{"compound": "SiH₂OC(CH₃)(CHC(CH₃)(O)) on the Si-termination of CoSi₂(111)", "method": "rev-vdW-DF2", "minimum bond length from adsorbed-species oxygen to surface silicon [angstrom]": 1.73, "minimum bond length from adsorbed-species carbon to surface cobalt [angstrom]": 2.28, "minimum bond length from adsorbed-species carbon to surface silicon [angstrom]": 1.94, "minimum bond length from adsorbed-species silicon to surface cobalt [angstrom]": 2.20, "shortest bond from adsorbate Si to surface Si [angstrom]": 2.54, "minimum bond length from adsorbed-species hydrogen to surface silicon [angstrom]": 1.65}